Computed values

DFT-PBEsol gives a silicon carbide(11-20) slab (space group P6_3/mmc) (8.6 Å thick) (remark: doubtful) a density of states within about 0.4 eV of the Fermi energy of 0.139 states/eV per atom.
DFT-r2SCAN gives F replacing O in BaReO3 (space group Pm-3m) (1 of 24 replaced) a density of states within about 0.4 eV of the Fermi energy of 0.548 states/eV per atom.
DFT-r2SCAN predicts that S replacing N in vanadium mononitride (space group P6_3/mmc) (S doping level: 25%) has a density of states within about 0.4 eV of the Fermi energy of 0.633 states/eV per atom.
r2SCAN+rVV10 gives P replacing Si (next to 2 C) in Si3C (space group P-4m2) (P doping level: 16.7%) a density of states within about 0.4 eV of the Fermi energy of 0.163 states/eV per atom.